Simulation summary

formula  space group  system  functional  density of states N(E) averaged over approximately E_F ± 0.4 eV [states/eV per atom]  largest on-site spin moment [μB]
CoW  Pm-3m, #221  using the TaCo cell parameters  LDA (VWN)  1.629  1.013